First-principles data

According to MACE-MPA-0 (machine-learned potential), IrLa₂Ba (space group No. 160) has a frequency of the lowest Γ-point optical mode (negative values denote imaginary frequencies) of 27.78 cm^-1.
At the PBEsol+D3(BJ) level, ZnLi₂Cl₂Br₂ (space group No. 65) shows a frequency of the lowest Γ-point optical mode (negative values denote imaginary frequencies) of 82.13 cm^-1.
According to r²SCAN+rVV10, SiSeH2 (space group Cm) (on the lattice of SiSH2) has a frequency of the lowest Γ-point optical mode (negative values denote imaginary frequencies) of 57.56 cm^-1.
At the GGA-PBEsol level, PbTiBa₂O₆ (space group No. 38) shows a frequency of the lowest Γ-point optical mode (negative values denote imaginary frequencies) of 76.41 cm^-1.
According to r²SCAN, Al₂MnV (space group No. 216) (-2% axial strain in the [110] direction) has a frequency of the lowest Γ-point optical mode (negative values denote imaginary frequencies) of 210.8 cm^-1.
According to LDA, SbAsO₄ (space group No. 88) has a frequency of the lowest Γ-point optical mode (negative values denote imaginary frequencies) of 71.75 cm^-1.
According to PET-OMat-S (machine-learned potential), Mg₄BeSSe₄ (space group No. 160) has a frequency of the lowest Γ-point optical mode (negative values denote imaginary frequencies) of 33.85 cm^-1.
At the PET-OMat-S (machine-learned potential) level, SnZrO₄ (space group No. 119) (under biaxial strain of +2.4% in the (001) plane) shows a frequency of the lowest Γ-point optical mode (negative values denote imaginary frequencies) of 132.4 cm^-1, an average lattice thermal conductivity at 300 K of 14.44 W/m-K, a κL perpendicular to c at 300 K of 16.64 W/m-K, a lattice thermal conductivity in the c direction at 300 K of 10.04 W/m-K and an isotropic average of the lattice thermal conductivity tensor at 300 K in the absence of isotopic disorder of 14.66 W/m-K.
At the HSE level, chalcopyrite CdGeP₂ (biaxially strained by +1% in the (001) plane, cell otherwise fixed) shows a frequency of the lowest Γ-point optical mode (negative values denote imaginary frequencies) of 68.09 cm^-1.
According to MACE-MPA-0 (machine-learned potential), CuNiRhTi (space group No. 47) has a frequency of the lowest Γ-point optical mode (negative values denote imaginary frequencies) of 157.6 cm^-1.
According to SevenNet-0 (machine-learned potential), SnIn (space group No. 123) (-2% axial strain in the [100] direction) has a frequency of the lowest Γ-point optical mode (negative values denote imaginary frequencies) of 16.59 cm^-1.
At the PET-OMat-S (machine-learned potential) level, In₂Ni₄YLa (space group No. 187) shows a frequency of the lowest Γ-point optical mode (negative values denote imaginary frequencies) of 71.85 cm^-1.
At the optPBE-vdW level, Zn₂Cd₂SSe₃ (space group No. 160) shows a frequency of the lowest Γ-point optical mode (negative values denote imaginary frequencies) of 26.49 cm^-1.
At the MACE-MPA-0+D3(BJ) (machine-learned potential) level, BiSbAlS₄Br (space group No. 8) (under biaxial strain of -0.8% in the (001) plane) shows a frequency of the lowest Γ-point optical mode (negative values denote imaginary frequencies) of 49.17 cm^-1.
According to SOGGA, CuIn4 (space group Pm-3m) has a frequency of the lowest Γ-point optical mode (negative values denote imaginary frequencies) of -29.48 cm^-1.
According to GGA-PBEsol, W₅Ta₂ (space group No. 139) has a frequency of the lowest Γ-point optical mode (negative values denote imaginary frequencies) of 74.35 cm^-1.
According to MACE-MPA-0 (machine-learned potential), In₂Sr₂O₅ (space group No. 123) has a frequency of the lowest Γ-point optical mode (negative values denote imaginary frequencies) of -105.6 cm^-1.
At the HSE06+D3(BJ) level, ordered Zr₀.₅Ti₀.₅Se₂ (space group No. 10) (under biaxial strain of +3% in the (100) plane) shows a frequency of the lowest Γ-point optical mode (negative values denote imaginary frequencies) of 62.56 cm^-1.
According to GGA-PBEsol, ZnCaOS (space group No. 186) (+1.5% strain along [11-20], no Poisson relaxation) has a frequency of the lowest Γ-point optical mode (negative values denote imaginary frequencies) of 64.30 cm^-1, a relative permittivity εr (electronic contribution, averaged over directions) of 4.937 and a zero-frequency electronic refractive index (directional average) of 2.222.
According to PET-OMat-S (machine-learned potential), SnIn₂Rh₂ (space group No. 164) has a frequency of the lowest Γ-point optical mode (negative values denote imaginary frequencies) of 100.1 cm^-1.
At the vdW-DF-cx level, TiAuAl2 (space group P4/mmm) shows a frequency of the lowest Γ-point optical mode (negative values denote imaginary frequencies) of 131.8 cm^-1.
At the PET-OMat-S (machine-learned potential) level, AlZnCuNi (space group No. 216) shows a frequency of the lowest Γ-point optical mode (negative values denote imaginary frequencies) of 147.9 cm^-1.
According to r²SCAN, HgCd₂MgTe₄ (space group No. 111) (at 1 gigapascals) has a frequency of the lowest Γ-point optical mode (negative values denote imaginary frequencies) of 21.88 cm^-1.
According to r²SCAN+D3(BJ), Cs₂SeI₄ (space group No. 139) (under biaxial strain of +1.2% in the (001) plane) has a frequency of the lowest Γ-point optical mode (negative values denote imaginary frequencies) of 13.48 cm^-1, a relative permittivity εr (electronic contribution, averaged over directions) of 3.668 and a zero-frequency electronic refractive index (directional average) of 1.915.
At the PET-MAD-S 1.6+D3(BJ) (machine-learned potential) level, Ga₂CuAgSe₄ (space group No. 121) shows a frequency of the lowest Γ-point optical mode (negative values denote imaginary frequencies) of 48.66 cm^-1.
At the PET-OMAD-S (machine-learned potential) level, KLiMgS2 (space group I-4m2) shows a frequency of the lowest Γ-point optical mode (negative values denote imaginary frequencies) of 63.17 cm^-1, an average lattice thermal conductivity at 300 K of 2.060 W/m-K, a κL perpendicular to c at 300 K of 2.674 W/m-K, a lattice thermal conductivity in the c direction at 300 K of 0.832 W/m-K and an isotropic average of the lattice thermal conductivity tensor at 300 K in the absence of isotopic disorder of 2.110 W/m-K.
At the HSE06+D3 level, S (space group No. 154) shows a frequency of the lowest Γ-point optical mode (negative values denote imaginary frequencies) of 14.45 cm^-1.
At the HSE level, CrO (space group No. 131) (remark: not the ground state; doubtful) shows a frequency of the lowest Γ-point optical mode (negative values denote imaginary frequencies) of 187.5 cm^-1.
At the HSE level, PdPt₅ (space group No. 65) (applied [001]–[100] shear of +4.5%) shows a frequency of the lowest Γ-point optical mode (negative values denote imaginary frequencies) of 100.7 cm^-1.
At the vdW-DF-C09 level, SnNiF₆ (space group No. 148) (remark: doubtful: it relaxed to a cell whose proportions differ from the given one's by over 8%) shows a frequency of the lowest Γ-point optical mode (negative values denote imaginary frequencies) of 138.9 cm^-1.
According to r²SCAN, Zn₂Cd₄Se₅Te (space group No. 156) has a frequency of the lowest Γ-point optical mode (negative values denote imaginary frequencies) of 21.74 cm^-1.
At the PET-MAD-S 1.6+D3(BJ) (machine-learned potential) level, InNaSTe (space group No. 9) shows a frequency of the lowest Γ-point optical mode (negative values denote imaginary frequencies) of 46.25 cm^-1.